Calculated properties

| formula | space group | system | theory | remark | result |
|---|---|---|---|---|---|
| quartz-type GeO2 | - | Al–Si defect pair (Al_Ge–Si_Ge), charge +1, spin 1, about C1 symmetry, nucleus: O with 1 Si at 1.60 Å and 1 Ge at 1.76 Å, 5.33 Å from the atom with the most spin | DD-PBE0 on HSE06 geometries | - | isotropic ¹⁷O hyperfine constant A_iso -1.57 MHz; anisotropic ¹⁷O hyperfine coupling constant b (A∥ = a + 2b) -5.46 MHz; CQ(¹⁷O) -6.40 MHz; spin density integrated over the atom's Voronoi cell 0.057 electrons |
| (0001) face of β-Si3N4 bearing 6.0 NH2 and 6.0 NH per 100 Å² | - | reaction N-H* + Ti(C5Me5)(OMe)3 → N-Ti(C5Me5)(OMe)2* + MeOH (first ligand exchange), 1.50 nm² cell | r2SCAN+rVV10 | - | highest occupied level of the slab relative to the vacuum level before the reaction -4.24 eV; slab LUMO energy relative to vacuum before the reaction step -0.54 eV; change in outward dipole moment per cell from the initial surface to the transition state 0.14 e Å; net Hirshfeld charge on the reacting N centre at the saddle point -0.37 e |
| WSSe/WSSe bilayer (AbA BcB, bottom layer S-W-Se, top layer Se-W-S, both read upward) | - | under a vertical pressure of 1 GPa, sites lettered from the bottom, anions in capitals | optB86b-vdW | not checked against measurements | valence-band maximum (VBM) vs. vacuum above the slab -5.824 eV; E_CBM − E_vac (top side) -4.427 eV |
| 4H-SiC(0001), with one OH on each top Si atom | - | ordered monolayer of the silanetriol C11H26O4Si (O-H* + R-Si(OH)3 → O-Si(OH)2R* + H2O, R = 11-hydroxyundecyl), 4.07 molecules per nm², 1 per cell | BEEF-vdW on rev-vdW-DF2 geometries | not checked against measurements; on the hexagonally stacked one of this polytype's two terraces; the silanes aren't cross-linked | per-molecule reaction energy ΔEr (from the uncoated surface and gaseous reactant, ΔEr < 0 favorable) -0.71 eV |
| α-TeO2 | P41212 | Ca on Te's site | r2SCAN with HSE06 band edges | a further charge may be stable | most positive thermodynamically stable charge state 0.00 e; lowest charge state that is stable -2 e |
| free-standing (-111) slab of monoclinic (P21/c) Hf0.5Zr0.5O2 with 6 cation layers | - | Hf and Zr in alternate planes, bare, doped with 2 Lu for Hf and 1 O vacancy per 44 Å² cell, dopants in the outermost cation layer | PBEsol on r2SCAN+rVV10 geometries | not checked against measurements | Lu doping energy relative to bixbyite Lu2O3 as reactant and monoclinic HfO2 as product -0.127 eV per Lu; vacuum-level offset of the doped film minus that of the undoped film (dopant-side face relative to the opposite face) -0.85 eV |
| cubic Al | Fm-3m | randomly distributed Ta_Al substitutional defects, 5.8 per 100 lattice sites | GGA-PBEsol | - | mass per unit volume 3.68 g/cc; ΔV/V0 vs. the defect-free crystal with equal site count (uncertainty ≥ 0.5 percentage points) -0.3 % |
| trigonal Al3 Ni2 | P-3m1 | vacancy-mediated migration of Be, on Al's site, paired with a vacancy of Al, rich limits set by the pure elements or spontaneous vacancies, ignoring other compounds | RPBE on r2SCAN geometries | the same calculation in r2SCAN missed its lab check; an upper bound; diffusion in real samples may be far faster | Ea for diffusion, equilibrium cv, Ni-rich 2.77 eV; Ea for diffusion, equilibrium cv, Al-rich 3.76 eV |
| clean (110) surface of InP | - | surface In atom (bonded to 3 P, and to O of the adsorbate; 0.5 Å below the adsorbate-free surface's top heavy atom) beside intact adsorbed H2O, coverage 0.68 per nm² | r2SCAN+rVV10 | - | bonded In–P distance 2.53 Å; substrate–adsorbate bond distance d(In–O) 2.35 Å |
| polar Pca2_1 Hf0.5Zr0.5O2(001) slab between the (110) faces of two chromium electrodes shorted together | - | 8 cation planes thick, ordered alloy, bcc Cr strained to fit the film, abrupt single-domain model, polarization counted from cubic fluorite, at the interface that the polarization points toward | r2SCAN+rVV10 | not checked against measurements; the electrode is strained by up to 5.4% | areal density of O(film)–Cr(electrode) contacts 11.4 per nm²; shortest O(film)–Cr(electrode) distance 1.94 Å; mean contact distance between the film's oxygen and the electrode's chromium atoms 2.02 Å; areal density of Zr(film)–Cr(electrode) contacts 20.2 per nm²; shortest Zr(film)–Cr(electrode) distance 2.69 Å; mean contact distance between the film's zirconium and the electrode's chromium atoms 3.16 Å |
| monoclinic-phase (001) HfO2 on top of a-SiO2 | - | Hf atom (bonded to 6 O at 2.04 to 2.37 Å; 2.1 Å from the defect's centre; 1.5 Å into the monoclinic HfO2 from the interface) at an O vacancy (charge -2; 3.4 Å into the monoclinic HfO2 from the interface) in a stack | r2SCAN ΔSCF on HSE06 geometries | atoms' shifts narrowly missed their lab check; one small model of the interface; the frozen core made Hf's shifts 21% too large in test molecules | shift in the hafnium 4f binding energy from its average in the interior of the monoclinic HfO2 in the structure without the defect -2.08 eV |
| step CH3OH* → CH2OH* + H* on DMBD-precovered Ru(10-15) (1.2 DMBD/nm²) | - | 1.69 nm² cell, dmbd: 2,3-dimethylbutadiene | rev-vdW-DF2 | this method missed its lab check on clean surfaces' barriers; the clean surface's cell may differ in width | ΔΔE_TS (covered − clean, each vs. gas phase) 0.02 eV |
| tetragonal (P42/nmc) HfO2 with Sc on 6.25% of the cation sites and P on 6.25% of the cation sites | - | stress-free, one quasi-random Hf28Sc2P2O64 cell | HSE06 on r2SCAN+rVV10 geometries | the same calculation in r2SCAN+rVV10 missed its lab check; the tetragonal cell is distorted, and is tetragonal only on average | energy difference from the polar Pca2_1 phase, E − E(Pca2_1) -85.0 meV per formula unit |
| perovskite BaZrO3 with 1 Bi_Ba and 1 Li_Ba substitutions in 8 formula units | - | lowest arrangement found, stress-free, space group P4mm, pseudocubic axes a ≤ b ≤ c | DFT-LDA | not checked against measurements | a 4.136 Å; b 4.136 Å; lattice constant c 4.141 Å; volume per formula unit 70.83 Å3; avg. ∠M–X–M (X = anion linking MX₆ octahedra) 167.1 ° |
| acid–base equilibrium [Sc(C2HO4)(H2O)5]²⁺ ⇌ H⁺ + [Sc(C2O4)(H2O)5]⁺ in aqueous medium | - | ligand, in any protonation state: oxalate | ωB97M-V/SMD//B3LYP-D4 with 12 explicit outer waters | this method missed its lab check; the method's mean absolute error on like measurements is 1.6 log units | pKa value at 25 °C -2.0; standard reaction Gibbs energy at 25 °C -11.2 kJ mol⁻¹ |
| monoclinic ZrO2 | P21/c | Cl on O's site next to Mg on Zr's site, charge -2, spin 1/2, on the O site with 3 Zr at a mean 2.09 Å, about C1 symmetry, nucleus: Zr with 7 O at 2.03 to 2.28 Å, 3.98 Å from the atom with the most spin | HSE06 hybrid DFT | hardly checked against measurements for such a metal; much of the isotropic part may be the PAW potential's error; the isotropic part is numerically unsure by about 3 MHz; the orbital term is left out, and may be large; the isotropic part lacks core polarization | zirconium-91 principal hyperfine coupling (smallest in magnitude) 4.61 MHz; intermediate-magnitude principal value of the ⁹¹Zr hyperfine tensor 4.80 MHz; zirconium-91 principal hyperfine coupling (largest in magnitude) 7.12 MHz |
| HfB2 | P6/mmm | Sc on Hf's site | r2SCAN meta-GGA | - | Bader charge on Sc 1.55 e; atomic magnetic moment of scandium 0 μ_B; relaxation volume 0.0 Å3; shortest Sc-B interatomic distance 2.50 Å; shortest Sc-Hf interatomic distance 3.13 Å |
| interstitial O in amorphous In-Zn oxide (In:Zn = 5:1) | - | mean over sites, Fermi level at the conduction band minimum, against ½O2 | r2SCAN meta-GGA | a learned potential made the glass; not checked against measurements, and a related check on crystals missed | defect formation energy, q = -2 -0.21 eV |
| rhodium thermal ALD on Rh(100), metal precursor [RhCl(PF3)2]2, co-reactant SiH4 | - | doses: 10 Pa for 2 s then 100 Pa for 10 s, with 5 s purges | a mean-field microkinetic model on RPBE//rev-vdW-DF2 (worse than guessing on published processes) | this model missed its lab check; some by-products' volatility is assumed; unlimited, CVD-like growth from an endless supply of gas, with solid Rh2Si favoured; growth counts as unlimited only by its amount, and may be saturated | net areal density of Rh atoms added per cycle at 200 °C 34 atoms/nm² |
| cubic Al1 P1 | F-43m | in tension along [100], other stresses relaxed | r2SCAN meta-GGA | - | relative change in volume ΔV/V0 under 15% tensile strain 6.6 %; relative change in volume ΔV/V0 under 17.5% tensile strain 8.0 %; relative change in volume ΔV/V0 under 20% tensile strain 9.6 %; relative change in volume ΔV/V0 under 22.5% tensile strain 11.4 %; relative change in volume ΔV/V0 under 25% tensile strain 13.2 %; relative change in volume ΔV/V0 under 27.5% tensile strain 15.2 % |
| reaction Co(iPr-amd)2(g) + 4 SiH3Cl(g) → CoSi2(s) + 2 CH3CH(CH3)NCCH2(g) + 2 SiCl2(g) + 2 CH3CN(g) + C2H4(g) + 9 H2(g) | - | iPr-amd: N,N'-diisopropylacetamidinate | RPBE//rev-vdW-DF2 | this method missed its lab check, putting depositions too far uphill | electronic energy of reaction 5.83 eV; ΔrG at 200 °C, pi = 1 bar for every gas -2.96 eV; ΔrG at 300 °C, pi = 1 bar for every gas -4.52 eV; ΔrG at 400 °C, pi = 1 bar for every gas -6.08 eV |
| atomic H adsorbed on Al/Co-terminated CoAl(110) precovered with 3.3 CH2CHCH2 per nm² | - | 0.91 nm² cell | RPBE//rev-vdW-DF2 | the same calculation in rev-vdW-DF2 missed its lab check on clean surfaces | formation energy E_f with respect to gaseous H2 -0.71 eV; ΔΔE_ads vs. clean surface (positive = weaker binding) -0.11 eV |
| V_N + 2F defect close to the Al2SiO5/GaN(0001) interface | - | 1.5 Å into the GaN from interface 1, the Ga face, (0001), of GaN against Al2SiO5 | HSE06 hybrid DFT | one site in one model; the defect moves or rebonds away from this site; includes a wider rearrangement of the stack; not checked against measurements | binding energy relative to 2 atomic F (positive if bound), EF = 0 at the GaN VBM 3.87 eV; E_bind (positive = bound) referenced to 2 F atoms in vacuum, EF = (E_VBM + E_CBM)/2 of GaN 7.08 eV |
| RuAl(110) slab with one Nb atom substituted at the Al site 4.2 Å below its Al/Ru-terminated surface | - | - | rev-vdW-DF2 | this method missed its lab check on pure metals | energy to replace one aluminum atom with niobium using the elemental solids as reservoirs -0.18 eV |